| formula | space group | case | method | mean atomic volume [A^3/atom] |
|---|---|---|---|---|
| Y2FeC | Immm, No. 71 | spins alternating (001) planes | DFT-r2SCAN | 20.8 |
| Cu4ZnCdGe2S2Se6 | Cm, No. 8 | - | DFT-HSE06 | 21.9 |
| Zr5In2Sn | I4/mmm | - | DFT-r2SCAN | 22.2 |
| Ba3Ga2Ge2 | Immm, No. 71 | +2.4% biaxial strain in the (001) plane | DFT-r2SCAN | 32.2 |
| C8H2F4O4 | C2/m, No. 12 | at 4.5 GPa | HSE06+D3 | 9.8 |
| Cu4CdSi2S7 | C2 | - | DFT-PBEsol | 17.9 |
| LiICl2 | P63/mmc, No. 194 | - | DFT (LDA) | 25.0 |
| Au3Ga2 | P-3m1, No. 164 | - | r2SCAN-L | 19.3 |